Simulation summary

DFT-r2SCAN gives sodium silver iodide (NaAgI₆) (P1̄, No. 2) (+1.5% isotropic strain within the (001) plane) (remark: doubtful) a hole conductivity effective mass (directional harmonic mean) of 0.390 m₀.